First-principles data

amorphous In-Ga-Zn oxide (In:Ga:Zn = 2:1:1), In atom (bonded to 5 O; 2.51 Å from the defect) at an O vacancy (charge 0; the missing O was bonded to 2 In and 2 Zn; nearest metals Zn at 1.6 Å, Zn at 1.9 Å, In at 2.1 Å, In at 2.5 Å and Ga at 3.4 Å) / r2SCAN (remark: such values missed their lab check, which had only other elements; a learned potential made the glass) / ¹¹⁵In nuclear quadrupole coupling constant (C_Q) -157 MHz / quadrupolar asymmetry parameter ηQ 0.48
amorphous In-Ga-Zn oxide (In:Ga:Zn = 3:1:2), In atom (with a share of the trapped electrons; neighbours O at 2.10, 2.24 and 2.34 Å; nearest metal Zn at 2.96 Å; 3.68 Å from the defect) at interstitial H (charge -1; as a hydroxyl; nearest metals Zn at 2.4 Å, Zn at 2.4 Å, In at 2.6 Å, In at 2.7 Å and In at 2.9 Å) / r2SCAN (remark: such values missed their lab check, which had only other elements; a learned potential made the glass; the structure isn't a minimum in HSE06; it may ionize in a larger cell; metals trap two of the electrons, and in HSE06 such forms are almost never as stable as charge +1; includes a lasting rearrangement of the glass) / ¹¹⁵In nuclear quadrupole coupling constant (C_Q) 303 MHz / quadrupolar asymmetry parameter ηQ 0.57
amorphous indium gallium oxide with an atomic In:Ga ratio of 3:1, In atom (bonded to 5 O at 2.09 to 2.20 Å), defect-free, melt-quenched sample 3 / r²SCAN with semicore states (remark: such values missed their lab check, which had only other elements; a learned potential made the glass; the sign means little, as η is near 1) / ¹¹⁵In nuclear quadrupole coupling constant (C_Q) -114 MHz
amorphous In-Ga-Zn-O (In:Ga:Zn = 5:1:6), In atom (bonded to 6 O; 3.80 Å from the defect) at an O vacancy holding one H (charge -1; as H on metal; the missing O was bonded to 1 In, 1 Ga and 1 Zn; nearest metals In at 1.7 Å, In at 2.0 Å, In at 2.3 Å, Zn at 2.3 Å and Zn at 3.7 Å) / LAK on r²SCAN geometries (remark: such values missed their lab check, which had only other elements; a learned potential made the glass; the structure isn't a minimum in HSE06; metals trap two of the electrons, and in HSE06 such forms are almost never as stable as charge +1; the sign means little, as η is near 1) / ¹¹⁵In nuclear quadrupole coupling constant (C_Q) 116 MHz